Computed values

r²SCAN+U gives orthorhombic Mg$_{14}$ZnNiO$_{16}$ (Pmmm) a root-mean-square displacement of Mg along one axis at 298 K of 0.063 Å, a root-mean-square displacement of Zn along one axis at 298 K of 0.066 Å, a root-mean-square displacement of Ni along one axis at 298 K of 0.058 Å and a root-mean-square displacement of O along one axis at 298 K of 0.063 Å.
r2SCAN meta-GGA predicts that GaAlTeO6 (P42nm) has a root-mean-square displacement of Ga along one axis at 298 K of 0.057 Å, a root-mean-square displacement of Al along one axis at 298 K of 0.057 Å, a root-mean-square displacement of Te along one axis at 298 K of 0.045 Å and a root-mean-square displacement of O along one axis at 298 K of 0.065 Å.
r2SCAN meta-GGA gives monoclinic Cs$_2$S$_2$O$_3$·H$_2$O (C2/m) a root-mean-square displacement of Cs along one axis at 298 K of 0.160 Å, a root-mean-square displacement of H along one axis at 298 K of 0.229 Å, a root-mean-square displacement of S along one axis at 298 K of 0.145 Å and a root-mean-square displacement of O along one axis at 298 K of 0.177 Å.
r2SCAN meta-GGA predicts that monoclinic SrVO$_2$(PO$_4$) (P2$_1$/c) has a root-mean-square displacement of Sr along one axis at 298 K of 0.094 Å, a root-mean-square displacement of V along one axis at 298 K of 0.076 Å, a root-mean-square displacement of P along one axis at 298 K of 0.078 Å and a root-mean-square displacement of O along one axis at 298 K of 0.100 Å.
r2SCAN meta-GGA predicts that rhombohedral CoNi$_4$ (R-3m) has a root-mean-square displacement of Co along one axis at 298 K of 0.067 Å and a root-mean-square displacement of Ni along one axis at 298 K of 0.066 Å.
r2SCAN meta-GGA predicts that orthorhombic Ca$_3$Ta$_2$O$_8$ (Cmce) has a root-mean-square displacement of Ca along one axis at 298 K of 0.086 Å, a root-mean-square displacement of Ta along one axis at 298 K of 0.073 Å and a root-mean-square displacement of O along one axis at 298 K of 0.097 Å.
r2SCAN meta-GGA predicts that orthorhombic K$_2$BeF$_4$ (Pnma) has a root-mean-square displacement of K along one axis at 298 K of 0.134 Å, a root-mean-square displacement of Be along one axis at 298 K of 0.111 Å and a root-mean-square displacement of F along one axis at 298 K of 0.152 Å.
r2SCAN meta-GGA gives orthorhombic PbLa$_3$VO$_8$ (Cmcm) a root-mean-square displacement of Pb along one axis at 298 K of 0.087 Å, a root-mean-square displacement of La along one axis at 298 K of 0.076 Å, a root-mean-square displacement of V along one axis at 298 K of 0.077 Å and a root-mean-square displacement of O along one axis at 298 K of 0.102 Å.
r²SCAN+rVV10 gives monoclinic InAl$_2$As$_3$ (Cc) a root-mean-square displacement of In along one axis at 298 K of 0.103 Å, a root-mean-square displacement of Al along one axis at 298 K of 0.096 Å and a root-mean-square displacement of As along one axis at 298 K of 0.092 Å.
r2SCAN meta-GGA gives T2-phase Ta$_5$GeB$_2$ a root-mean-square displacement of Ta along one axis at 298 K of 0.047 Å, a root-mean-square displacement of Ge along one axis at 298 K of 0.053 Å and a root-mean-square displacement of B along one axis at 298 K of 0.067 Å.
r²SCAN+U predicts that CoMn(PO4)2 (P21/m) has a root-mean-square displacement of Co along one axis at 298 K of 0.073 Å, a root-mean-square displacement of Mn along one axis at 298 K of 0.073 Å, a root-mean-square displacement of P along one axis at 298 K of 0.069 Å and a root-mean-square displacement of O along one axis at 298 K of 0.087 Å.
r2SCAN meta-GGA predicts that LiSmP4O12 (C2/c) has a root-mean-square displacement of Li along one axis at 298 K of 0.114 Å, a root-mean-square displacement of Sm along one axis at 298 K of 0.074 Å, a root-mean-square displacement of P along one axis at 298 K of 0.076 Å and a root-mean-square displacement of O along one axis at 298 K of 0.101 Å.
r²SCAN+rVV10 predicts that monoclinic K$_2$BiScTe$_4$ (P2/m) has a root-mean-square displacement of K along one axis at 298 K of 0.144 Å, a root-mean-square displacement of Bi along one axis at 298 K of 0.115 Å, a root-mean-square displacement of Sc along one axis at 298 K of 0.113 Å and a root-mean-square displacement of Te along one axis at 298 K of 0.108 Å.
r2SCAN meta-GGA gives cubic Lu$_2$O$_3$ (Ia-3) a root-mean-square displacement of Lu along one axis at 298 K of 0.060 Å and a root-mean-square displacement of O along one axis at 298 K of 0.072 Å.
r2SCAN meta-GGA gives monoclinic LiErO$_2$ (P2$_1$/c) a root-mean-square displacement of Li along one axis at 298 K of 0.136 Å, a root-mean-square displacement of Er along one axis at 298 K of 0.064 Å and a root-mean-square displacement of O along one axis at 298 K of 0.081 Å.
r2SCAN meta-GGA gives spinel ZnIn$_2$O$_4$ a root-mean-square displacement of Zn along one axis at 298 K of 0.078 Å, a root-mean-square displacement of In along one axis at 298 K of 0.068 Å and a root-mean-square displacement of O along one axis at 298 K of 0.074 Å.
r²SCAN+U predicts that tetragonal NiAs$_2$O$_4$ (P4$_2$/mbc) has a root-mean-square displacement of Ni along one axis at 298 K of 0.079 Å, a root-mean-square displacement of As along one axis at 298 K of 0.086 Å and a root-mean-square displacement of O along one axis at 298 K of 0.100 Å.
r2SCAN meta-GGA predicts that monoclinic SrMg$_3$Si$_2$ (C2/m) has a root-mean-square displacement of Sr along one axis at 298 K of 0.106 Å, a root-mean-square displacement of Mg along one axis at 298 K of 0.105 Å and a root-mean-square displacement of Si along one axis at 298 K of 0.095 Å.
r2SCAN meta-GGA gives orthorhombic SrCa$_2$S$_3$ (Immm) a root-mean-square displacement of Sr along one axis at 298 K of 0.087 Å, a root-mean-square displacement of Ca along one axis at 298 K of 0.093 Å and a root-mean-square displacement of S along one axis at 298 K of 0.090 Å.
r2SCAN meta-GGA gives Na5InS4 (P21/m) a root-mean-square displacement of Na along one axis at 298 K of 0.165 Å, a root-mean-square displacement of In along one axis at 298 K of 0.121 Å and a root-mean-square displacement of S along one axis at 298 K of 0.131 Å.
r2SCAN meta-GGA predicts that trigonal CaMg$_2$N$_2$ (P-3m1) has a root-mean-square displacement of Ca along one axis at 298 K of 0.080 Å, a root-mean-square displacement of Mg along one axis at 298 K of 0.072 Å and a root-mean-square displacement of N along one axis at 298 K of 0.073 Å.
r²SCAN+rVV10 gives orthorhombic CsHBrCl (Ima2) a root-mean-square displacement of Cs along one axis at 298 K of 0.210 Å, a root-mean-square displacement of H along one axis at 298 K of 0.244 Å, a root-mean-square displacement of Br along one axis at 298 K of 0.216 Å and a root-mean-square displacement of Cl along one axis at 298 K of 0.230 Å.
r2SCAN meta-GGA predicts that orthorhombic UO$_2$Cl$_2$ (Pnma) has a root-mean-square displacement of U along one axis at 298 K of 0.098 Å, a root-mean-square displacement of O along one axis at 298 K of 0.138 Å and a root-mean-square displacement of Cl along one axis at 298 K of 0.143 Å.
r2SCAN meta-GGA predicts that hexagonal Y(ClO$_4$)$_3$ (P6$_3$/m) has a root-mean-square displacement of Y along one axis at 298 K of 0.114 Å, a root-mean-square displacement of Cl along one axis at 298 K of 0.121 Å and a root-mean-square displacement of O along one axis at 298 K of 0.164 Å.
r²SCAN+rVV10 predicts that rhombohedral Cs$_4$PbBr$_6$ has a root-mean-square displacement of Cs along one axis at 298 K of 0.182 Å, a root-mean-square displacement of Pb along one axis at 298 K of 0.144 Å and a root-mean-square displacement of Br along one axis at 298 K of 0.175 Å.
r²SCAN+rVV10 predicts that rhombohedral Ba$_3$LaInSe$_6$ (R-3c) has a root-mean-square displacement of Ba along one axis at 298 K of 0.106 Å, a root-mean-square displacement of La along one axis at 298 K of 0.096 Å, a root-mean-square displacement of In along one axis at 298 K of 0.097 Å and a root-mean-square displacement of Se along one axis at 298 K of 0.104 Å.
r²SCAN+U+rVV10 predicts that scacchite (MnCl$_2$) (R-3m) has a root-mean-square displacement of Mn along one axis at 298 K of 0.131 Å and a root-mean-square displacement of Cl along one axis at 298 K of 0.126 Å.
r2SCAN meta-GGA predicts that triclinic BaCa$_2$AgF$_8$ (P-1) has a root-mean-square displacement of Ag along one axis at 298 K of 0.105 Å, a root-mean-square displacement of Ba along one axis at 298 K of 0.095 Å, a root-mean-square displacement of Ca along one axis at 298 K of 0.099 Å and a root-mean-square displacement of F along one axis at 298 K of 0.124 Å.
r2SCAN meta-GGA gives tetragonal MgZnGeO$_4$ (P4$_1$22) a root-mean-square displacement of Mg along one axis at 298 K of 0.068 Å, a root-mean-square displacement of Zn along one axis at 298 K of 0.073 Å, a root-mean-square displacement of Ge along one axis at 298 K of 0.055 Å and a root-mean-square displacement of O along one axis at 298 K of 0.069 Å.
r2SCAN meta-GGA predicts that hexagonal YAuGe (P6$_3$mc) has a root-mean-square displacement of Y along one axis at 298 K of 0.092 Å, a root-mean-square displacement of Au along one axis at 298 K of 0.109 Å and a root-mean-square displacement of Ge along one axis at 298 K of 0.088 Å.
r2SCAN meta-GGA gives tetragonal SrAu$_2$S$_4$ (I4$_1$/a) a root-mean-square displacement of Sr along one axis at 298 K of 0.112 Å, a root-mean-square displacement of Au along one axis at 298 K of 0.091 Å and a root-mean-square displacement of S along one axis at 298 K of 0.104 Å.
r2SCAN meta-GGA gives Sc2O3 (R-3c) a root-mean-square displacement of Sc along one axis at 298 K of 0.063 Å and a root-mean-square displacement of O along one axis at 298 K of 0.072 Å.